With rev-vdW-DF2, we obtain for solid Zr2(NMe2)8 (molecular crystal, space group C2/c, 2 formula units per primitive cell, hypothetical packing copied from the Hf analogue) a mean Zr-N bond length of 2.182 Å, a mean bridged Zr-Zr distance of 3.550 Å, a shortest intermolecular C···H distance of 2.88 Å, a shortest H···H contact between neighboring molecules of 2.35 Å and a shortest C···C contact between neighboring molecules of 3.52 Å.
Calculations on solid Zr(C12H20N)(C7H7) (C12H20N has SMILES CC(C)(C)c1ccc(C(C)(C)C)[n-]1, C7H7 has SMILES C1=CC=C[CH-]C=C1) (molecular crystal, space group P21/c, 4 formula units per primitive cell) with rev-vdW-DF2 yield a mean Zr-N bond length of 2.381 Å, a mean Zr-C bond length of 2.411 Å, a shortest H···H contact between neighboring molecules of 2.16 Å, a shortest intermolecular C···H distance of 2.73 Å, a shortest C···C contact between neighboring molecules of 3.43 Å and a shortest intermolecular Zr···C distance of 4.36 Å.
Calculations on solid Zr(C7H13N2)2(NEt2)2 (C7H13N2 has SMILES CN=C(C)C=C(C)[N-]C) (molecular crystal, space group P21/c, 4 formula units per primitive cell) with rev-vdW-DF2 yield a mean Zr-N bond length of 2.227 Å, a shortest intermolecular C···H distance of 2.70 Å, a shortest H···H contact between neighboring molecules of 2.14 Å and a shortest C···C contact between neighboring molecules of 3.48 Å.